Relaxed structures from a DFT study of Co on Si's site at the Lomer edge dislocation in Si (Fd-3m)

They can include metastable forms and reference structures, such as a clean host or a free molecule. Learned potentials proposed many of the starting structures, and made any amorphous part.

The defect in the dipole's cell (CoSi559, net moment 1.4 μB), relaxed in r2SCAN:
560
Lattice="19.118 -19.3038 -1.9265 19.1181 19.3038 1.9234 0 0 15.3992" pbc="T T T"
Si 29.315 -4.601 -0.132
Si 19.202 -17.248 -0.001
Si 21.216 -15.865 -0.001
Si 17.394 -15.839 0.001
Si 15.894 -11.683 -0.002
Si 19.629 -11.738 -0.002
Si 23.467 -11.733 -0.001
Si 12.126 -11.561 -0.001
Si 25.445 -10.37 -0.001
Si 10.195 -10.295 0
Si 14.051 -10.295 -0.001
Si 17.782 -10.319 -0.002
Si 21.551 -10.342 -0.002
Si 8.271 -6.473 0
Si 12.111 -6.473 -0.001
Si 15.821 -6.308 -0.002
Si 19.528 -6.19 -0.003
Si 23.4 -6.158 -0.005
Si 27.35 -6.038 -0.016
Si 31.277 -6.041 -0.014
Si 10.191 -5.237 0
Si 6.489 -5.022 0
Si 13.895 -5.021 -0.001
Si 17.576 -4.812 -0.002
Si 21.394 -4.802 -0.005
Si 25.289 -4.728 -0.021
Si 33.338 -4.73 -0.02
Si 9 -1.242 -0.001
Si 11.381 -1.243 0
Si 5.413 -0.763 0
Si 14.968 -0.761 -0.001
Si 1.545 -0.706 0
Si 18.84 -0.705 -0.002
Si 22.715 -0.662 -0.006
Si 35.912 -0.662 -0.006
Si 26.633 -0.549 -0.046
Si 31.998 -0.549 -0.044
Si 29.315 -3.095 1.831
Si 18.847 -18.593 1.923
Si 17.583 -14.485 1.925
Si 21.396 -14.495 1.924
Si 19.533 -13.104 1.924
Si 23.394 -13.133 1.924
Si 15.826 -12.996 1.923
Si 10.192 -9.015 1.924
Si 14.048 -9.011 1.924
Si 17.782 -8.982 1.923
Si 21.553 -8.95 1.922
Si 25.448 -8.932 1.921
Si 29.313 -8.922 1.919
Si 8.261 -7.748 1.925
Si 12.125 -7.747 1.925
Si 15.893 -7.621 1.924
Si 19.627 -7.558 1.922
Si 23.47 -7.563 1.919
Si 27.373 -7.481 1.915
Si 10.19 -3.992 1.925
Si 6.582 -3.72 1.925
Si 13.799 -3.72 1.924
Si 17.383 -3.455 1.922
Si 21.215 -3.43 1.92
Si 25.168 -3.339 1.911
Si 33.459 -3.341 1.912
Si 8.503 -2.476 1.925
Si 11.878 -2.476 1.925
Si 4.985 -2.096 1.925
Si 15.397 -2.094 1.923
Si 19.197 -2.049 1.922
Si 23.06 -2.017 1.917
Si 35.567 -2.018 1.917
Si 27.056 -1.881 1.889
Si 31.573 -1.881 1.89
Si 7.939 1.898 1.925
Si 12.444 1.898 1.925
Si 3.94 2.024 1.925
Si 16.445 2.023 1.924
Si 20.304 2.054 1.923
Si 24.097 2.099 1.923
Si 34.531 2.102 1.922
Si 27.628 2.465 1.911
Si 31.003 2.466 1.911
Si 10.191 3.115 1.925
Si 6.044 3.346 1.925
Si 14.34 3.345 1.925
Si 18.29 3.437 1.925
Si 22.118 3.462 1.927
Si 25.708 3.714 1.922
Si 32.923 3.715 1.92
Si 29.316 3.983 1.919
Si 8.257 7.485 1.925
Si 12.131 7.484 1.925
Si 16.038 7.568 1.926
Si 19.877 7.563 1.925
Si 23.611 7.619 1.923
Si 27.379 7.742 1.922
Si 10.194 8.927 1.923
Si 14.06 8.932 1.926
Si 17.954 8.958 1.925
Si 21.724 8.983 1.924
Si 25.457 9.008 1.924
Si 23.68 12.994 1.924
Si 16.108 13.143 1.922
Si 19.976 13.11 1.924
Si 18.113 14.5 1.922
Si 21.928 14.489 1.924
Si 19.198 -17.251 3.848
Si 21.214 -15.866 3.848
Si 17.388 -15.844 3.848
Si 15.894 -11.683 3.848
Si 19.631 -11.736 3.848
Si 23.47 -11.729 3.848
Si 12.125 -11.562 3.849
Si 25.448 -10.363 3.848
Si 10.195 -10.295 3.849
Si 14.05 -10.296 3.849
Si 17.783 -10.319 3.848
Si 21.552 -10.341 3.847
Si 8.27 -6.473 3.85
Si 12.111 -6.472 3.849
Si 15.823 -6.307 3.848
Si 19.53 -6.19 3.846
Si 23.4 -6.16 3.845
Si 27.354 -6.028 3.836
Si 31.273 -6.029 3.837
Si 10.191 -5.237 3.85
Si 13.896 -5.021 3.849
Si 17.578 -4.811 3.847
Si 21.397 -4.801 3.845
Si 25.291 -4.731 3.84
Si 33.336 -4.733 3.842
Si 29.314 -4.562 3.807
Si 9 -1.242 3.849
Si 11.381 -1.242 3.85
Si 14.971 -0.762 3.848
Si 1.54 -0.708 3.85
Si 18.845 -0.707 3.848
Si 22.724 -0.668 3.845
Si 35.902 -0.668 3.844
Si 26.67 -0.551 3.835
Si 31.96 -0.551 3.836
Si 7.544 0.548 3.85
Si 12.838 0.548 3.849
Si 3.602 0.67 3.85
Si 16.782 0.67 3.849
Si 20.661 0.71 3.848
Si 24.536 0.764 3.845
Si 34.095 0.766 3.844
Si 28.125 1.242 3.843
Si 30.507 1.242 3.843
Si 6.17 4.744 3.85
Si 25.61 5.016 3.846
Si 33.017 5.018 3.845
Si 29.314 5.229 3.844
Si 23.684 6.306 3.849
Si 27.395 6.467 3.847
Si 31.234 6.467 3.847
Si 21.723 10.319 3.849
Si 25.454 10.292 3.849
Si 14.059 10.37 3.849
Si 17.953 10.35 3.849
Si 16.037 11.738 3.846
Si 19.878 11.742 3.849
Si 23.612 11.681 3.849
Si 12.135 11.821 3.843
Si 22.117 15.846 3.849
Si 18.291 15.871 3.847
Si 20.308 17.253 3.847
Si 6.488 -5.022 3.85
Si 5.41 -0.763 3.85
Si 10.192 4.576 3.85
Si 14.216 4.742 3.85
Si 18.109 4.807 3.85
Si 21.924 4.815 3.851
Si 8.23 6.039 3.85
Si 12.154 6.038 3.85
Si 16.109 6.168 3.851
Si 19.975 6.196 3.851
Si 18.847 -18.593 5.774
Si 17.583 -14.485 5.771
Si 21.396 -14.495 5.772
Si 19.532 -13.105 5.771
Si 23.395 -13.133 5.772
Si 15.826 -12.996 5.773
Si 10.192 -9.014 5.774
Si 14.048 -9.011 5.773
Si 17.783 -8.981 5.772
Si 21.554 -8.949 5.772
Si 25.453 -8.924 5.772
Si 29.312 -8.918 5.772
Si 8.261 -7.748 5.775
Si 12.125 -7.747 5.774
Si 15.893 -7.621 5.773
Si 19.628 -7.558 5.772
Si 23.471 -7.561 5.772
Si 27.38 -7.469 5.772
Si 10.19 -3.992 5.774
Si 6.581 -3.721 5.775
Si 13.8 -3.72 5.773
Si 17.384 -3.455 5.772
Si 21.216 -3.432 5.772
Si 25.167 -3.341 5.771
Si 33.46 -3.343 5.773
Si 29.315 -3.106 5.772
Si 8.503 -2.476 5.774
Si 11.878 -2.476 5.775
Si 4.984 -2.097 5.775
Si 15.398 -2.095 5.773
Si 19.199 -2.05 5.773
Si 23.061 -2.018 5.772
Si 35.566 -2.019 5.772
Si 27.061 -1.89 5.772
Si 31.568 -1.89 5.772
Si 7.938 1.898 5.774
Si 12.445 1.898 5.774
Si 3.938 2.023 5.775
Si 16.447 2.022 5.774
Si 20.308 2.051 5.773
Si 24.108 2.092 5.773
Si 34.521 2.095 5.772
Si 27.628 2.47 5.771
Si 31.003 2.471 5.772
Si 10.191 3.115 5.774
Si 6.043 3.346 5.774
Si 14.341 3.344 5.775
Si 18.292 3.435 5.775
Si 22.123 3.457 5.774
Si 25.708 3.717 5.773
Si 32.923 3.718 5.771
Si 29.316 3.988 5.772
Si 8.257 7.489 5.774
Si 12.13 7.489 5.774
Si 16.035 7.572 5.776
Si 19.875 7.565 5.774
Si 23.612 7.619 5.773
Si 27.38 7.741 5.772
Si 10.193 8.934 5.773
Si 14.057 8.939 5.775
Si 17.953 8.96 5.774
Si 21.724 8.983 5.774
Si 25.458 9.006 5.773
Si 23.679 12.995 5.773
Si 16.108 13.141 5.772
Si 19.974 13.111 5.774
Si 18.11 14.5 5.772
Si 21.926 14.489 5.774
Si 19.202 -17.249 7.698
Si 21.216 -15.865 7.697
Si 17.393 -15.839 7.695
Si 15.894 -11.683 7.698
Si 19.63 -11.737 7.697
Si 23.469 -11.729 7.695
Si 12.126 -11.561 7.698
Si 25.448 -10.364 7.696
Si 10.195 -10.295 7.699
Si 14.051 -10.295 7.698
Si 17.783 -10.319 7.697
Si 21.551 -10.342 7.696
Si 8.27 -6.473 7.699
Si 12.111 -6.473 7.699
Si 15.823 -6.308 7.698
Si 19.53 -6.19 7.697
Si 23.4 -6.161 7.699
Si 27.353 -6.028 7.708
Si 31.274 -6.029 7.709
Si 10.191 -5.238 7.699
Si 6.488 -5.022 7.7
Si 13.896 -5.021 7.698
Si 17.578 -4.812 7.697
Si 21.397 -4.801 7.698
Si 25.291 -4.731 7.703
Si 33.336 -4.733 7.704
Si 29.314 -4.562 7.737
Si 9 -1.243 7.699
Si 11.381 -1.243 7.699
Si 5.41 -0.764 7.7
Si 14.971 -0.762 7.698
Si 1.54 -0.708 7.7
Si 18.845 -0.707 7.698
Si 22.724 -0.668 7.699
Si 35.902 -0.668 7.699
Si 26.67 -0.551 7.708
Si 31.96 -0.551 7.709
Si 7.544 0.548 7.699
Si 12.838 0.547 7.699
Si 3.602 0.67 7.7
Si 16.782 0.669 7.699
Si 20.661 0.71 7.699
Si 24.536 0.765 7.701
Si 34.095 0.766 7.7
Si 28.125 1.242 7.7
Si 30.507 1.242 7.7
Si 10.192 4.577 7.699
Si 6.17 4.745 7.699
Si 14.215 4.743 7.699
Si 18.109 4.807 7.699
Si 21.923 4.815 7.696
Si 25.61 5.016 7.699
Si 33.017 5.018 7.698
Si 29.314 5.229 7.7
Si 8.231 6.041 7.699
Si 12.154 6.04 7.699
Si 16.109 6.168 7.699
Si 19.974 6.196 7.698
Si 23.683 6.306 7.699
Si 27.395 6.467 7.698
Si 31.234 6.467 7.697
Si 21.722 10.32 7.699
Si 25.454 10.292 7.697
Si 14.054 10.378 7.699
Si 17.952 10.351 7.699
Si 16.035 11.74 7.699
Si 19.877 11.743 7.699
Si 23.611 11.681 7.698
Si 12.127 11.834 7.699
Si 22.116 15.845 7.699
Si 18.29 15.869 7.699
Si 20.306 17.253 7.698
Si 18.852 -18.592 9.623
Si 17.584 -14.485 9.622
Si 21.396 -14.495 9.621
Si 19.532 -13.105 9.622
Si 23.395 -13.133 9.62
Si 15.826 -12.996 9.622
Si 10.192 -9.015 9.624
Si 14.048 -9.011 9.623
Si 17.782 -8.982 9.622
Si 21.552 -8.951 9.622
Si 25.447 -8.932 9.622
Si 29.312 -8.922 9.626
Si 8.261 -7.748 9.624
Si 12.125 -7.747 9.624
Si 15.893 -7.621 9.623
Si 19.627 -7.559 9.622
Si 23.469 -7.563 9.624
Si 27.372 -7.482 9.629
Si 10.19 -3.992 9.624
Si 6.582 -3.721 9.624
Si 13.799 -3.72 9.623
Si 17.383 -3.455 9.622
Si 21.215 -3.43 9.623
Si 25.168 -3.339 9.632
Si 33.459 -3.341 9.633
Si 8.503 -2.476 9.624
Si 11.878 -2.476 9.624
Si 4.985 -2.096 9.625
Si 15.397 -2.094 9.623
Si 19.197 -2.049 9.624
Si 23.06 -2.017 9.627
Si 35.567 -2.018 9.627
Si 7.939 1.898 9.623
Si 12.444 1.898 9.623
Si 3.94 2.023 9.624
Si 16.445 2.023 9.623
Si 20.304 2.053 9.622
Si 24.097 2.099 9.622
Si 34.531 2.101 9.622
Si 27.627 2.465 9.632
Si 31.003 2.466 9.632
Si 10.191 3.115 9.623
Si 6.044 3.346 9.623
Si 14.34 3.344 9.623
Si 18.29 3.436 9.623
Si 22.117 3.462 9.621
Si 25.708 3.714 9.624
Si 32.923 3.715 9.622
Si 29.315 3.983 9.625
Si 8.257 7.489 9.623
Si 12.13 7.488 9.624
Si 16.035 7.572 9.623
Si 19.876 7.563 9.623
Si 23.611 7.619 9.623
Si 27.379 7.742 9.622
Si 10.193 8.934 9.624
Si 14.057 8.939 9.623
Si 17.954 8.959 9.624
Si 21.723 8.983 9.623
Si 25.457 9.008 9.622
Si 23.679 12.994 9.623
Si 16.108 13.141 9.626
Si 19.974 13.11 9.624
Si 18.11 14.5 9.625
Si 21.926 14.489 9.624
Si 29.315 -3.095 9.713
Si 27.056 -1.88 9.654
Si 31.573 -1.881 9.655
Si 19.203 -17.247 11.548
Si 21.217 -15.865 11.547
Si 17.393 -15.839 11.547
Si 15.894 -11.683 11.547
Si 19.629 -11.738 11.547
Si 23.467 -11.733 11.545
Si 12.126 -11.561 11.548
Si 25.445 -10.37 11.545
Si 10.195 -10.295 11.549
Si 14.05 -10.295 11.548
Si 17.782 -10.319 11.547
Si 21.551 -10.343 11.547
Si 8.271 -6.473 11.549
Si 12.111 -6.473 11.548
Si 15.822 -6.308 11.547
Si 19.528 -6.19 11.546
Si 23.399 -6.158 11.548
Si 10.191 -5.238 11.549
Si 6.489 -5.022 11.55
Si 13.895 -5.021 11.548
Si 17.576 -4.812 11.547
Si 21.394 -4.802 11.549
Si 9 -1.243 11.549
Si 11.38 -1.243 11.549
Si 5.412 -0.763 11.549
Si 14.968 -0.762 11.547
Si 1.545 -0.707 11.55
Si 18.839 -0.706 11.547
Si 22.714 -0.662 11.55
Si 35.911 -0.662 11.55
Si 7.545 0.548 11.549
Si 12.836 0.548 11.548
Si 3.606 0.671 11.549
Si 16.779 0.67 11.548
Si 20.655 0.711 11.548
Si 24.525 0.774 11.544
Si 34.105 0.774 11.544
Si 10.192 4.576 11.548
Si 6.17 4.744 11.548
Si 14.215 4.742 11.548
Si 18.109 4.807 11.547
Si 21.923 4.816 11.547
Si 25.609 5.015 11.549
Si 33.018 5.017 11.547
Si 29.314 5.233 11.546
Si 8.23 6.039 11.547
Si 12.154 6.038 11.548
Si 16.109 6.168 11.547
Si 19.974 6.196 11.548
Si 23.683 6.306 11.548
Si 27.393 6.468 11.547
Si 31.236 6.468 11.546
Si 17.954 10.349 11.549
Si 21.722 10.319 11.548
Si 25.454 10.291 11.547
Si 14.059 10.37 11.549
Si 19.878 11.742 11.549
Si 23.612 11.681 11.548
Si 22.117 15.846 11.549
Si 20.308 17.253 11.549
Si 27.349 -6.039 11.559
Si 31.277 -6.039 11.561
Si 25.289 -4.729 11.564
Si 33.338 -4.73 11.565
Si 26.631 -0.549 11.588
Si 31.997 -0.55 11.589
Si 28.121 1.221 11.552
Si 30.51 1.221 11.552
Si 16.037 11.738 11.552
Si 12.134 11.821 11.556
Si 18.291 15.871 11.551
Si 29.313 -4.601 11.675
Si 18.853 -18.591 13.473
Si 17.584 -14.485 13.473
Si 21.396 -14.495 13.472
Si 19.532 -13.105 13.473
Si 23.395 -13.134 13.472
Si 15.826 -12.996 13.472
Si 10.192 -9.014 13.473
Si 14.048 -9.011 13.473
Si 17.782 -8.982 13.472
Si 21.551 -8.951 13.471
Si 25.443 -8.941 13.471
Si 29.312 -8.928 13.472
Si 8.261 -7.748 13.474
Si 12.125 -7.747 13.474
Si 15.893 -7.621 13.473
Si 19.626 -7.558 13.472
Si 23.468 -7.565 13.471
Si 27.364 -7.498 13.472
Si 10.19 -3.992 13.474
Si 6.584 -3.721 13.475
Si 13.797 -3.72 13.473
Si 17.376 -3.455 13.472
Si 21.201 -3.428 13.471
Si 25.157 -3.299 13.471
Si 33.471 -3.302 13.472
Co 29.316 -3.089 13.472
Si 8.504 -2.476 13.474
Si 11.877 -2.476 13.474
Si 4.989 -2.096 13.475
Si 15.393 -2.094 13.473
Si 19.188 -2.049 13.473
Si 23.044 -2.021 13.472
Si 35.583 -2.022 13.472
Si 27.1 -1.928 13.47
Si 31.529 -1.929 13.473
Si 7.939 1.898 13.474
Si 12.444 1.898 13.473
Si 3.941 2.024 13.474
Si 16.444 2.023 13.473
Si 20.303 2.054 13.472
Si 24.096 2.099 13.472
Si 34.533 2.102 13.471
Si 27.632 2.468 13.471
Si 30.999 2.469 13.471
Si 10.191 3.115 13.473
Si 6.044 3.346 13.473
Si 14.34 3.345 13.474
Si 18.289 3.437 13.473
Si 22.118 3.462 13.474
Si 25.709 3.712 13.473
Si 32.922 3.714 13.471
Si 29.316 3.989 13.472
Si 8.256 7.485 13.473
Si 12.13 7.484 13.473
Si 16.038 7.568 13.472
Si 19.877 7.563 13.473
Si 23.611 7.619 13.473
Si 27.379 7.742 13.472
Si 10.193 8.927 13.474
Si 14.06 8.932 13.472
Si 17.954 8.958 13.474
Si 21.724 8.983 13.474
Si 25.457 9.007 13.473
Si 23.68 12.994 13.473
Si 16.108 13.143 13.476
Si 19.976 13.11 13.473
Si 18.113 14.5 13.476
Si 21.928 14.489 13.474
Si 7.545 0.549 15.399
Si 12.836 0.548 15.399
Si 3.606 0.671 15.399
Si 16.779 0.671 15.398
Si 20.656 0.712 15.398
Si 24.526 0.773 15.4
Si 34.105 0.775 15.399
Si 28.122 1.221 15.391
Si 30.51 1.221 15.391
Si 10.192 4.576 15.399
Si 6.17 4.743 15.398
Si 14.216 4.742 15.399
Si 18.109 4.807 15.399
Si 21.923 4.815 15.399
Si 25.609 5.015 15.396
Si 33.018 5.017 15.394
Si 29.314 5.233 15.396
Si 8.23 6.039 15.399
Si 12.155 6.038 15.399
Si 16.109 6.168 15.399
Si 19.974 6.196 15.399
Si 23.683 6.306 15.398
Si 27.394 6.468 15.397
Si 31.236 6.468 15.397
Si 17.955 10.349 15.399
Si 21.723 10.32 15.398
Si 25.454 10.291 15.398
Si 14.064 10.361 15.399
Si 16.038 11.736 15.399
Si 19.879 11.742 15.399
Si 23.612 11.681 15.398
Si 12.143 11.805 15.399
Si 22.124 15.846 15.398
Si 18.305 15.873 15.399
Si 20.317 17.253 15.398
